First-principles data

[transition-state theory on optB88-vdW//r²SCAN+rVV10] bare Ru(0001), reaction RuO4 → RuO3* + O* at a full inhibitor layer of 1-hexyne (bound by BuCCH → C6H9* + ½ H2; 6.3 per nm²), 1.57 nm² cell, gas at 10 Pa (remark: not checked against measurements; a higher saddle may lie on the way; from a constrained structure, not a true saddle; its electronic state is in doubt; the adsorbed precursor is ionized, so this holds only at about one per cell; the top may be a constrained point on the way into the layer; the top of the way in, as none of the reaction's own was located; with estimated vibrations): log10 of the forward rate constant from the adsorbed state (s⁻¹) at 250 °C = -15.9